Computed values

Q: What does r²SCAN+rVV10 give for Al-doped m-ZrO2 (P21/c), 12.5 cat% Al, with 3.12% compensating O vacancies (film constrained in plane to the (001) net of the polar phase, biaxially strained by -2%, own lowest-energy orientation, alloy modeled by one Zr28Al4O62 SQS)?
A: The Z*(Al), mean is 3.42 e, the Z*(Zr), mean is 5.19 e and the Z*(O), mean is -2.57 e.

Task: estimate the r²SCAN+rVV10 result for tetragonal (P42/nmc) ZrO2 with Al on 6.25% of the cation sites and Cl on 3.12% of the anion sites (stress-free, one quasi-random Zr30Al2O62Cl2 cell).
Answer: Z*(Al), mean 3.08 e, Z*(Zr), mean 5.39 e, Z*(O), mean -2.67 e and Z*(Cl), mean -1.20 e

Task: estimate the r²SCAN+rVV10 result for t-phase Hf0.25Zr0.75O2 (P42/nmc) with 12.5% Al (cation-site basis) and 3.12% compensating O vacancies (O-site basis) (zero stress, one Zr21Hf7Al4O62 special quasirandom structure (SQS)) (remark: the tetragonal cell is distorted, and is tetragonal only on average).
Answer: Z*(Al), mean 3.18 e, Z*(Zr), mean 5.27 e, Z*(Hf), mean 5.17 e and Z*(O), mean -2.57 e